DFT results

With r²SCAN, we obtain for the neutral Pt vacancy (VPt) in Pt₁₁Ge₆ (space group Imm2) (Pt-rich chemical potentials) a defect formation energy of 0.30 eV.
With r2SCAN+rVV10, we obtain for a (112̄3)-oriented surface of GaIn₄As₅ (space group R3m) a surface energy of 0.82 J/m2.
With r2SCAN0, we obtain for Bi₈Ag₇CsF₃₂ (space group P4/mmm) a density of 7.06 g/cm³ and an energy above competing phases of 36 meV/atom.
Calculations on Fe₄MnNSe₄ (space group P2/c) with r²SCAN yield a bulk modulus of 16 GPa.
Calculations on Ce8ThC9 (space group I4/mmm) with r²SCAN yield a density of 7.61 g/cm³, an energy above competing phases of 113 meV/atom, a cohesive energy of 6.12 eV/atom and a states at Fermi level of 0.56 per eV per atom.
Calculations on Ga₂Cu₂Ca₂Ba₂O₆SeS (space group P2₁/m) with HSE06+D3 yield a calculated band gap with spin-orbit coupling of 1.72 eV, a density of 5.80 g/cm³ and an energy above competing phases of 67 meV/atom.
Calculations on a (101̄7)-oriented surface of W₃TiC₄ (space group R3̄m) with r²SCAN yield a surface energy of 2.83 J/m2.
With HSE06, we obtain for Sc₃TeS (space group P2₁/m) a calculated band gap of 0.00 eV.
With r²SCAN, we obtain for a (0 2 1)-oriented surface of Cu₃YS₃ (space group Pnma) a surface energy of 0.49 J/m2.
With RPA, on RPBE's structures, we obtain for a (1 1 0)-oriented surface of AgIrY₂ (space group Fm3̄m) (sites: 1) an adsorption energy of H in the RPA of -0.79 eV.
Calculations on Al₂BeSiN₄ (space group Pmn2₁) with r²SCAN yield a calculated band gap of 5.69 eV.
With r²SCAN, we obtain for Co3Ni12Bi (space group P4/mmm) a volume of 11.4 Å³/atom.
With r²SCAN, we obtain for AlGdSrO₄ (space group Cmcm) a density of 6.62 g/cm³, an energy above competing phases of 29 meV/atom and a cohesive energy of 6.37 eV/atom.
Calculations on Ba2ThZrO6 (space group P21/c) with an optimally tuned hybrid (PBE-based) yield a tuned share of exact exchange at short range of 24.3 % and a spread of the Wannier function that it's tuned on of 1.48 Å².
Calculations on the (0001) surface of GaAlO2 (space group R-3m) with r²SCAN yield a surface energy of 0.85 J/m2.
With r2SCANh, we obtain for Mo₈SnZn₂₃N₃₂ (space group Cm) a volume of 12.2 Å³/atom.